DFT results

[DFT (PBEsol)] tetragonal LaAu2ZnGe (P4/nmm) (remark: doubtful): D(E) averaged from about 0.2 eV below to about 0.2 eV above EF = 0.537 states/eV per atom
[DFT (PBEsol)] monoclinic Ba3Bi2Sb4 (C2/c): mean first-shell distance at the Sb site = 3.010 Å
[DFT (PBEsol)] monoclinic Pb6Mg4Se4TeS5 (Pm): V/N = 24.3 Å³/atom
[DFT (PBEsol)] tetragonal ZrFePd2 (I4/mmm) (remark: without LO-TO splitting): highest-frequency Γ mode without LO–TO splitting = 214 1/cm
[r2SCAN meta-GGA] tetragonal Ta2Co2AlP (I-42d): direction-averaged hole mass mh (harmonic mean) = 0.438 m_e
[vdW-DF] MgCu2-type lanthanum dialuminide: V/N = 23.7 Å³/atom
[HSE06 hybrid DFT] tetragonal Sc5Ag4Zn (P4/mmm), uniaxial [110] strain of -1.5%: theoretical Eg = 0.00 eV
[SCAN+rVV10] monoclinic Sn4Se3S (C2): V/N = 27.4 Å³/atom
[SevenNet-l3i5 (machine-learned potential)] rhombohedral SrMgNi4Sn2 (R-3m): V/N = 18.0 Å³/atom
[HSE06 hybrid DFT] triclinic Na3BrI2 (P1), P1 chemical order, 50% hetero-pairs (remark: doubtful: it includes the strain energy of another functional's geometry): E − E(Imm2 ordering) = 1.865 meV per atom
[r2SCAN meta-GGA] monoclinic IrNi5 (C2/m), uniaxial [001] strain of +0.8%: net spin moment = 0.78 μ_B/atom
[r²SCAN0] C2As2F12N2Te4 (P21/c), at 2 GPa: theoretical Eg = 2.88 eV
[r2SCAN meta-GGA] tetragonal Rb3NbO4 (I-42m), (100) biaxial strain, ε∥ = +4.5%, ε⊥ = 0: theoretical minimum vertical band gap = 3.529 eV
[PBE0] α-B (R-3m), +2.4% biaxial strain in the (11-20) plane, other dimensions held: theoretical minimum vertical band gap = 3.267 eV; vs observed: B (amorphous): smallest direct gap 1.38 eV (film, from spectral dependence of imaginary permittivity, optical constants)
[DFT (PBEsol)] hexagonal YRu2Hg3 (P6/mmm): B0 = 127 GPa
[evGW0+BSE] Rb2NaNF6 (Fm-3m): binding energy of the first direct exciton = 2.482 eV, photon energy of the first optically allowed exciton resonance = 4.272 eV, RI at 589 nm (incl. excitons) = 1.702
[r2SCAN meta-GGA] tetragonal AgSc4AlSe8 (P-42m), uniaxial [100] strain of +1.2%: theoretical Eg = 1.94 eV
[optB88-vdW] monoclinic C4Cl6Ge2O4Ru (P2_1/c), P = 1 GPa (remark: doubtful): average electron effective mass = 4.06 m_e
[HSE06 hybrid DFT] rhombohedral Pb2Zn5S4Se3 (R3m): theoretical Eg = 1.03 eV
[r2SCAN meta-GGA] Pd5Cu3 (I4mm), on the lattice of Ag5Cu3: B0 = 98 GPa
[DFT (PBEsol)] CaCrRh2 (P4/mmm), at 12 GPa: net spin moment = 0.47 μ_B/atom
[r²SCAN+rVV10] orthorhombic CdPbMg2O4 (Pmm2): V/N = 16.0 Å³/atom
[AM05] orthorhombic Ca2Pd2Zn (Immm), +5.4% [010]/[100] shear strain: theoretical Eg = 0.00 eV
[r2SCAN meta-GGA] tetragonal dimolybdenum nitride, uniaxial [110] strain of +2.4% (remark: doubtful: two programs disagree under PBEsol): Im(ñ) at 589 nm = 3.513, Im(ñ) at 193 nm = 2.483
[SevenNet-l3i5 (machine-learned potential)] NdGa2Sb (P4/mmm): B0 = 54 GPa
[PBEsol+DMFT] tetragonal W4Fe (I4/m): maximum long-time d-shell magnetic moment in the paramagnetic phase = 1.674 μ_B, largest instantaneous d-electron local moment = 2.249 μ_B
[DFT (PBEsol)] orthorhombic In4P2BiSb (Pmm2), uniaxial [100] strain of -1.5% (remark: doubtful: the k-mesh, or the interpolation on it, may be too coarse): V/N = 30.1 Å³/atom
[SevenNet-0 (machine-learned potential)] Y2ScNi9 (R-3m): lowest optical phonon frequency at Γ (imaginary shown as negative) = 87.22 1/cm
[rev-vdW-DF2] orthorhombic molybdenum hexafluoride, uniaxial [001] strain of +0.75%: energy relative to the unstrained structure = 0.020 meV per atom, uniaxial tensile stress (negative in compression) = 0.135 GPa
[r²SCAN+rVV10] trigonal CdPtF6 (P-31c) (remark: doubtful: it includes the strain energy of another functional's geometry): ΔEf = -1.93 eV/atom
[SevenNet-l3i5 (machine-learned potential)] NbBi6O12 (R-3): V/N = 15.6 Å³/atom
[AM05] tetragonal ScPd6Bi (P4/mmm): D(E) averaged from about 0.2 eV below to about 0.2 eV above EF = 0.325 states/eV per atom